Q: What does HSE12 give for the (110) face of intermetallic Sc₄PdGa₃ (P4/mmm) (7.0 Å film) (remark: doubtful: the k-mesh, or the interpolation on it, may be too coarse)?
A: The WF is 3.90 eV.

Task: estimate the r2SCAN result for the (110) face of intermetallic CrRh (P4/mmm) (11.1 Å film).
Answer: WF 4.49 eV

Task: estimate the PBEsol result for the (112̄0) face of ordered InP₀.₈As₀.₂ (R3̄m) (7.7 Å film).
Answer: WF 4.79 eV

Task: estimate the HSE06 result for the (100) face of intermetallic LaYBi (P4/nmm) (9.2 Å film).
Answer: WF 3.14 eV

Q: What does r2SCAN give for the (010) face of intermetallic Y₈ZnAl₂ (C2/m) (7.6 Å film)?
A: The WF is 3.34 eV.

Task: estimate the LDA result for the (110) face of intermetallic Hf₃In₄ (P4/mbm) (14.3 Å film).
Answer: WF 4.36 eV

Task: estimate the LDA result for a (100) film of Pt2ZnGa2 (about 14 Å thick (on the ordered crystal's own axes), with Sn for the outermost Ga).
Answer: WF 4.77 eV

Task: estimate the HSE06 result for the (001) face of FeAs₄ (iron arsenide) (C2/m) (18.6 Å film).
Answer: WF 4.90 eV